First-principles data

Within r²SCAN, Mn3FeNi2 in P4/mmm (remark: doubtful: it relaxed to a cell whose proportions differ from the given one's by over 8%) is found to have a bulk modulus B of 133 GPa. Within PET-OMat-S (machine-learned potential), Bi1 In1 Mn1 Zr6 in P-6 is found to have a bulk modulus B of 92 GPa. Within MACE-MPA-0 (machine-learned potential), Ru7Co3 in P-6m2 is found to have a bulk modulus B of 280 GPa. Au1 Ga1 S2 in Cc was studied in PBEsol, where its bulk modulus B equals 31 GPa. BeSiAs2 in Pmn21 was studied in r²SCAN, where its bulk modulus B equals 81 GPa. Within PBEsol, Cu1 Ni2 Ru1 in R3m is found to have a bulk modulus B of 233 GPa. Co1 Ge2 Zr2 in C2/m was studied in PBEsol, where its bulk modulus B equals 158 GPa. Within PBEsol, Al1 Cr1 Mn1 Ti1 in F-43m is found to have a bulk modulus B of 151 GPa. Within SevenNet-l3i5 (machine-learned potential), ordered Cd0.5Hg0.5BeTe2 in I-4 is found to have a bulk modulus B of 43 GPa. Ca1 H4 Pt1 in Immm was studied in PET-MAD-S 1.6 (machine-learned potential), where its bulk modulus B equals 49 GPa. Within PET-OMAD-S+D3(BJ) (machine-learned potential), Cu4Mg2SiGeSe3S5 in Cm is found to have a bulk modulus B of 79 GPa. YIn2N3 in Immm was studied in r²SCAN, where its bulk modulus B equals 175 GPa.